With HSE06 on r2SCAN geometries, we obtain for an O atom (bonded to 2 Ga and 1 Zn at 1.83 to 2.07 Å) in amorphous InGaZnO4 quenched at 270 K/ps (quenched structure 8, no defects) (remark: such values missed their lab check; a learned potential made the glass) a quadrupole coupling C_Q of ¹⁷O of 3.53 MHz.